Computed values

Q: What does WC give for the (010) surface of La6CO5 (space group C2/m) (16.4 Å film)?
A: The electronic DOS in a window of about ±0.2 eV centered on the Fermi energy is 0.505 states/eV per atom.

Q: What does hybrid DFT (HSE06) give for a (001) film of PtNi2 (about 11 Å thick, with Fe for the outermost Ni) (remark: doubtful: the cells may be in different spin or electronic states, so their differences needn't come from the stated change)?
A: The electronic DOS in a window of about ±0.2 eV centered on the Fermi energy is 0.411 states/eV per atom, the spin polarization near the Fermi level is -45.72 % and the maximum spin magnetic moment on a single atom is 3.619 μB.

Task: estimate the r²SCAN+SOC result for the (11$\bar{2}$0) SrCaPtAl surface (space group R3m, rhombohedral) (12.9 Å film).
Answer: electronic DOS in a window of about ±0.2 eV centered on the Fermi energy 0.747 states/eV per atom

Task: estimate the MS1 result for HfNbCN (space group P3m1, trigonal).
Answer: electronic DOS in a window of about ±0.2 eV centered on the Fermi energy 0.287 states/eV per atom

Q: What does DFT (PBEsol) give for TiTaW2 (space group F-43m)?
A: The electronic DOS in a window of about ±0.2 eV centered on the Fermi energy is 1.095 states/eV per atom, the ⟨v$_{F}$⟩ is 5.362 10⁵ m/s, the VRH shear modulus G is 82.20 GPa, the VRH Young's modulus is 220.9 GPa, the stiffness matrix element C11 is 351.4 GPa and the stiffness matrix element C12 is 177.8 GPa.

Task: estimate the hybrid DFT (HSE06) result for the (100) surface of ZrTa2N (space group P4/nmm) (9.9 Å film).
Answer: electronic DOS in a window of about ±0.2 eV centered on the Fermi energy 0.507 states/eV per atom

Task: estimate the DFT (PBEsol) result for the (11$\bar{2}$0) SrLaCu$_{2}$Sb$_{2}$ surface (space group P$\bar{3}$m1, trigonal) (6.6 Å film).
Answer: electronic DOS in a window of about ±0.2 eV centered on the Fermi energy 0.498 states/eV per atom

Q: What does DFT (r2SCAN) give for the (110) FeCo$_{2}$Pt$_{3}$Ni$_{2}$ surface (space group P4mm, tetragonal) (3.8 Å film)?
A: The electronic DOS in a window of about ±0.2 eV centered on the Fermi energy is 0.717 states/eV per atom, the spin polarization near the Fermi level is -62.14 % and the maximum spin magnetic moment on a single atom is 3.301 μB.

Q: What does DFT (r2SCAN) give for the (100) BaYBi surface (space group I4/mmm, tetragonal) (9.8 Å film)?
A: The electronic DOS in a window of about ±0.2 eV centered on the Fermi energy is 1.116 states/eV per atom.

Task: estimate the r²SCAN+D3(BJ) result for the (010) InAlBSb$_{3}$ surface (space group Imm2, orthorhombic) (6.2 Å film).
Answer: electronic DOS in a window of about ±0.2 eV centered on the Fermi energy 0.190 states/eV per atom

Q: What does DFT (r2SCAN) give for Co$_{4}$CuAl$_{5}$ (space group P4/mmm, tetragonal)?
A: The electronic DOS in a window of about ±0.2 eV centered on the Fermi energy is 0.366 states/eV per atom.

Q: What does DFT (LDA) give for the (100) LaNiCuSi$_{2}$ surface (space group P4/nmm, tetragonal) (8.2 Å film)?
A: The electronic DOS in a window of about ±0.2 eV centered on the Fermi energy is 0.639 states/eV per atom.

Q: What does DFT (PBEsol) give for the (100) surface of HfTa2N (space group P4/nmm) (4.9 Å film)?
A: The electronic DOS in a window of about ±0.2 eV centered on the Fermi energy is 0.692 states/eV per atom.

Q: What does hybrid DFT (HSE06) give for a (10$\bar{1}$0)-oriented film of chromium monogermanide (CrGe) (about 12 Å thick)?
A: The electronic DOS in a window of about ±0.2 eV centered on the Fermi energy is 0.402 states/eV per atom.

Q: What does DFT (r2SCAN) give for the (010) surface of Hf2PdSi2 (space group C2/m) (7.8 Å film)?
A: The electronic DOS in a window of about ±0.2 eV centered on the Fermi energy is 0.605 states/eV per atom.

Q: What does DFT (PBEsol) give for the (001) MgHf$_{2}$S$_{4}$ surface (space group C2/m, monoclinic) (5.5 Å film)?
A: The electronic DOS in a window of about ±0.2 eV centered on the Fermi energy is 0.643 states/eV per atom.